Calculated properties

trigonal BaV3S6I2 (space group #150) by r2SCAN+rVV10 → volumetric mass density 3.66 g/cm^3, ΔE vs. competing phases 63 meV atom⁻¹, energy of cohesion 4.46 eV per atom
PtO2 (space group P21/c) by r2SCAN+rVV10 → ΔHf -0.60 eV per atom [experiment: PtO2 (phase not stated): formation enthalpy -134 kJ/mol, or -0.464 eV/atom (298 K)]
MgS (space group P3m1) by DFT-r2SCAN → volumetric mass density 2.49 g/cm^3, ΔE vs. competing phases 78 meV atom⁻¹, energy of cohesion 3.93 eV per atom [experiment: MgS (Fm-3m): cohesive energy 739 kJ/mol, or 3.83 eV per atom (heats of formation); MgS (cubic, Fm-3m): density 2.68 g/cm³ (298 K)]
tetragonal BHF2 (space group #92) by r2SCAN+D4 → E_latt 27.2 kJ/mol
MnWI5 (space group C2221) by r2SCAN+U+rVV10 → calculated minimum direct energy gap 2.78 eV
corundum-type Mg4Nb2O9 by r2SCANh → net magnetization 0.00 μB/atom
trigonal NaCaLaSb2 (space group #156) by DFT-r2SCAN → average volume per atom 33.8 Å³/atom
tetragonal Y2Ni3Al4Si6 (space group #139) by DFT-PBE → net magnetization 0.00 μB/atom